* CoSi [P2₁3], Bᵢ, B₂H₆/H₂ atmosphere at 1 bar per gas, in the absence of compound formation: PBEsol on rescaled r2SCAN geometries (remark: not checked against measurements) common logarithm of the equilibrium B-to-host atom ratio in solid solution at 100 °C -31.4, common logarithm of the equilibrium B-to-host atom ratio in solid solution at 400 °C -15.3, common logarithm of the equilibrium B-to-host atom ratio in solid solution at 800 °C -7.8